DFT results

At the DFT-HSE06 level, SrPbP [P4/nmm] (at 3 GPa) shows a lowest q = 0 optical phonon frequency ν$_{opt}$ (minus sign if imaginary) of 42.07 cm⁻¹. According to DFT-PBEsol, Zr4PtGe [I422] has a lowest q = 0 optical phonon frequency ν$_{opt}$ (minus sign if imaginary) of 89.35 cm⁻¹, a basal-plane resistivity due to electron-phonon scattering at 300 K of 98.12 μΩ·cm, a c-axis ρ$_{e}$-ph at 300 K of 69.73 μΩ·cm, a λ$_{e}$-ph of 0.595 and an electronic mean free path at T = 300 K of 2.005 nm. At the PET-OMAD-S (machine-learned potential) level, Mg3HgO4 [P3m1] shows a lowest q = 0 optical phonon frequency ν$_{opt}$ (minus sign if imaginary) of 23.24 cm⁻¹, a lattice thermal conductivity at 300 K, averaged over x, y and z of 8.314 W/(m K), a κ$_{ph}$(300 K) perpendicular to the c axis of 11.93 W/(m K), a κ$_{L}$ along the c axis at 300 K of 1.084 W/(m K) and a lattice thermal conductivity (κ$_{xx}$ + κ$_{yy}$ + κ$_{zz}$)/3 at 300 K with one isotope per element of 8.590 W/(m K). According to MACE-MPA-0 (machine-learned potential), Cd$_{4}$ScZr$_{3}$ [I4mm] (at the lattice parameters of Zr$_{3}$ScAu$_{4}$) has a lowest q = 0 optical phonon frequency ν$_{opt}$ (minus sign if imaginary) of 26.72 cm⁻¹. According to DFT-r2SCAN, Tl$_{2}$K$_{2}$Rb$_{3}$CsTe$_{4}$ [Pm] has a lowest q = 0 optical phonon frequency ν$_{opt}$ (minus sign if imaginary) of 15.51 cm⁻¹. At the DFT-r2SCAN level, InCdRbBr$_{6}$ [P312] shows a lowest q = 0 optical phonon frequency ν$_{opt}$ (minus sign if imaginary) of 36.25 cm⁻¹, a ⟨ε$_{∞}$⟩ of 3.032, a static refractive index n(0) averaged over directions of 1.741 and a birefringence Δn (n$_{e}$ − n$_{o}$) of -0.147. At the DFT-r2SCAN level, V3Zn6Al2Ga [C2/m] (-1.5% biaxial strain in the (001) plane) shows a lowest q = 0 optical phonon frequency ν$_{opt}$ (minus sign if imaginary) of 124.2 cm⁻¹. At the DFT-r2SCAN level, ZrHfO$_{4}$ [I4$_{1}$/a] shows a lowest q = 0 optical phonon frequency ν$_{opt}$ (minus sign if imaginary) of 74.38 cm⁻¹, a lattice thermal conductivity at 300 K, averaged over x, y and z of 3.595 W/(m K), a κ$_{ph}$(300 K) perpendicular to the c axis of 3.863 W/(m K) and a lattice thermal conductivity (κ$_{xx}$ + κ$_{yy}$ + κ$_{zz}$)/3 at 300 K with one isotope per element of 3.600 W/(m K). At the PET-OMat-S (machine-learned potential) level, 1T-PdSe$_{2}$ [P-3m1] (shear strain of +2.25% between the [0001] and [1-100] directions) shows a lowest q = 0 optical phonon frequency ν$_{opt}$ (minus sign if imaginary) of 117.3 cm⁻¹. According to MACE-MPA-0 (machine-learned potential), CoReB$_{2}$ [Amm2] has a lowest q = 0 optical phonon frequency ν$_{opt}$ (minus sign if imaginary) of 113.7 cm⁻¹. According to DFT-r2SCAN, MgH$_{2}$CdO$_{2}$Cl$_{2}$ [P3m1] has a lowest q = 0 optical phonon frequency ν$_{opt}$ (minus sign if imaginary) of 38.81 cm⁻¹. At the vdW-DF2 level, ε-InSe shows a lowest q = 0 optical phonon frequency ν$_{opt}$ (minus sign if imaginary) of 14.18 cm⁻¹.